[r²SCAN] interstitial O near the interface of Al2O3 on Al0.25Ga0.75N(0001), 4.8 Å into the Al0.25Ga0.75N from interface 1, the Ga face, (0001), of Al0.25Ga0.75N against Al2O3, bonded to 2 Al + 2 Ga at charge +2, bonded to 3 Al at charge -2 (remark: one site in one model; shallow levels aren't counted; includes a wider rearrangement of the stack; the defect moves or rebonds away from this site): stable charge with the Fermi level at the VBM of Al0.25Ga0.75N = 2 e, stable charge with the Fermi level at the CBM of Al0.25Ga0.75N = -2 e
[HSE] an N dangling bond (backed by two Ga and one Al) with Se in place of the N near the interface of SiO2 on the polar faces of Al0.25Ga0.75N, 1.1 Å into the Al0.25Ga0.75N from interface 2, the N face, (000-1), of Al0.25Ga0.75N against SiO2 (remark: one site in one model; shallow levels aren't counted; a charge that is stable in HSE06 wasn't tried in r2SCAN): stable charge with the Fermi level at the VBM of Al0.25Ga0.75N = 1 e, stable charge with the Fermi level at the CBM of Al0.25Ga0.75N = 0.00 e
[r²SCAN] Ga_Si defect near the interface of Si3N4 with the polar faces of Al0.25Ga0.75N, 1.9 Å inside a-Si3N4, from interface 1, the metal face (0001) of Al0.25Ga0.75N against Si3N4, at a 4-fold N-coordinated site (remark: one site in one model; shallow levels aren't counted; includes a wider rearrangement of the stack; the defect moves or rebonds away from this site): stable charge with the Fermi level at the VBM of Al0.25Ga0.75N = 1 e, stable charge with the Fermi level at the CBM of Al0.25Ga0.75N = -1 e